ZrICl (C2/m), sheet, 1 layer by LDA → electron affinity χ 3.50 eV
RhPtNi2 (P4mm), (110) surface, 7.5 Å film by vdW-DF2 → work function φ 5.12 eV
Ba3Cu4P4 (P-3m1), As substituting for P (3-fold site), 1 in 12 by SCAN+rVV10 → N(E) within ~0.4 eV of EF 0.404 states/eV per atom
IrPt₄Ni₅ (P4/mmm) by PET-OMat-S (machine-learned potential) → polycrystalline shear modulus in the Voigt-Reuss-Hill approximation 91.08 GPa, Hill-averaged Young's modulus 240.2 GPa, elastic modulus C11 368.3 GPa, elastic modulus C12 142.4 GPa, elastic modulus C13 176.5 GPa, elastic modulus C33 269.6 GPa
Hf₂Nb₂Zn (I4/mmm) by PET-OMAD-S (machine-learned potential) → elastic modulus C44 38.13 GPa, polycrystalline Poisson's ratio ν (Hill average) 0.366, aggregate compressional wave velocity VP 3.815 km s⁻¹, vt (polycrystal) 1.756 km s⁻¹, elastic-constant Debye temperature TD 223.4 K
FePt6 (Immm) by SevenNet-0 (machine-learned potential) (remark: doubtful: it relaxed to a cell whose proportions differ from the given one's by over 8%) → ΔEf -0.01 eV/atom
tetragonal AISe, chromium on the indium site (Cr_In), 1 out of 8 by r2SCAN → calculated maximum gap around the Fermi energy 0.241 eV, calculated HOMO-LUMO energy gap ΔEHL 0.000 eV; vs expt.: undoped AgInSe2 (chalcopyrite, I-42d): band gap = 1.23 eV
Ag₃Te₂ (P4̄2₁m), (001) surface plane, 20.5 Å thick film by PBEsol → work function φ 4.96 eV